DFT results

We ran DFT-r2SCAN on substitutional B in Cu in Fm3̄m, cubic (remark: not checked against measurements) and found that its ΔEf relative to the most stable B site is 0.17 eV.

We ran r2SCAN+rVV10 on the etch step (*O)3SiF + HF(g) → (*O)2SiF2 + *OH (HF breaking the Si-O back bond, with a neighbouring group of the surface as the proton's relay) on α-cristobalite SiO2(101) with 4.9 single silanols per nm² (1.63 nm² cell) and found that its ΔE_ZPE for the barrier measured from the adsorbed state is 0.00 eV, its ZPE correction to ETS (referenced to separated reactants) is 0.10 eV, its ZPE correction to the adsorption energy before reaction is 0.1 eV and its zero-point energy correction to the reaction energy, from separated reactants to product is 0.11 eV.

We ran PBEsol at r2SCAN's lattice on C on N's site in Si2N2O in Cmc21 (charge 0, C1 symmetry, atom: the defect's C, with 3 Si as neighbours) and found that its Einstein frequency along the stiffest axis (all other atoms fixed) is 911 1/cm.

We ran ωB97M-V/SMD//B3LYP-D4 on the first transition state in the aqueous cleavage of the Si-O bond of Si(OH)3-OSi(OH)3 (a cluster model of SiO2) by two HF (3 further explicit waters, etchant at 1 mol/L, its parts already together, associative path; at this point: Si-F forms) and found that its Si-O WBO (bond to leaving group) is 0.69, its IAO net charge q(Si) of the central atom is 1.92 e, its IAO charge on the leaving O is -1.02 e and its forming-bond Si–F Wiberg index is 0.24.

When an ordered monolayer of the alkene C8H8 (Si-H* + R-CH=CH2 → Si-CH2CH2R*, R = phenyl) on Si(100)-(2×1), with one H on each dimer atom (3.38 molecules per nm², 2 per cell) is calculated with rev-vdW-DF2 (remark: this kind of calculation missed its lab check; such changes were mostly too negative), the work function shift relative to the uncoated surface, from the vacuum potential step in the absence of band bending is -0.48 eV.

When the elementary step H₂* → 2H* on Rh(111) with a Cl precoverage of 7.0 × 10¹⁴ atoms/cm² (simulation cell of 1.01 nm² in the surface plane) is calculated with r2SCAN+rVV10//rev-vdW-DF2 (remark: not checked against measurements; the slab's lower magnetic state isn't used), the reaction energy with each species adsorbed separately is -0.68 eV.

When an O atom (bonded to 3 Mo of the surface) of reacted N2O (split into N2 (on Mo) and O (on Mo)) on bare Mo(110) surface (surface coverage 0.89 nm⁻²) is calculated with PBEsol ΔSCF on r2SCAN+rVV10 geometries (remark: not checked against measurements; other products may be lower), the O 1s BE shift (after adding the work function of the surface without adsorbates, reference: O attached to N in N₂O vapor) is -6.59 eV.

We ran harmonic transition-state theory on rev-vdW-DF2 on PtCl₂(CO)₂* decomposition to PtCl₂(CO)* + CO* on an Si-terminated PtSi(011) slab with axes labelled so that b < a < c (remark: this method missed its lab check on barriers; a pose with a barely broken bond is lower; it probably has a faster way to split; only an estimate, as no saddle converged) and found that its log10 kf(200 °C) in s⁻¹ is 11.3, its log10 kf(300 °C) in s⁻¹ is 11.6 and its log10 kf(400 °C) in s⁻¹ is 11.8.

We ran LAK on r2SCAN geometries on an O atom (bonded to 1 In, 1 Ga and 2 Zn at 1.91 to 2.12 Å) in a-In–Ga–Zn–O with cation ratio In:Ga:Zn = 1:1:2 (quenched, defect-free, sample ID 3) (remark: such values missed their lab check; a learned potential made the glass) and found that its ¹⁷O C_Q is 2.11 MHz.

We ran r2SCAN molecular dynamics on one impact of a neutral 25 eV Cl atom on clean monoclinic HfO₂(1̄11) surface (incident along the normal, aimed at a point 0.1 Å from the highest Hf atom, on a line that passes 1.69 Å from O at the top and 0.10 Å from Hf 0.9 Å below the top, slab at 0 K, depths below the host's highest atom, negative above it) (remark: one trajectory, not a mean) and found that its Ek(projectile) at t = 0.8 fs is 25.10 eV, its Ek(projectile) at t = 6.2 fs is 25.23 eV, its Ek(projectile) at t = 11.5 fs is 25.56 eV, its Ek(projectile) at t = 16.8 fs is 25.81 eV, its Ek(projectile) at t = 22.3 fs is 21.11 eV and its Ek(projectile) at t = 28.5 fs is 0.27 eV.

When polar orthorhombic (Pca21) HfO2 with N on 3.12% of the anion sites and compensating vacancies on 1.56% of the O sites ((111) film at 0% biaxial strain, Hf32O61N2 cell, single domain, axis 1 the long one and 3 along the polarization as counted from fluorite) is calculated with r2SCAN+rVV10 (remark: not checked against measurements), the effective thin-film piezoelectric coefficient d33,f (substrate-clamped, along the surface normal) is -1.41 pm/V.

When a free-standing (010) film of 6 cation layers cut from polar orthorhombic (Pca21) ZrO2 (polar axis c, with 1 × (3 O replaced by 2 N) on each face per 27 Å² cell) is calculated with r2SCAN+rVV10 (remark: not checked against measurements), the surface energy (mean of both faces, relative to the crystal and free NH3 and H2O at 0 K) is 5.1 J/m^2, the relative energy (references: monoclinic P21/c bulk, free NH₃ and free H₂O, 0 K) is 1456.7 meV per cation, the parent-crystal ΔE vs. bulk monoclinic (P21/c) is 34.8 meV per cation, the substitution energy relative to the bare film per 3 O replaced with 2 N, with NH₃ as reactant and H₂O as product (negative if favourable) is 5.029 eV, the absolute difference in E_vac between the top and bottom surfaces is 0.00 eV and the IP − IP_bare (each from the bulk valence band edge and averaged over both faces) is -1.63 eV.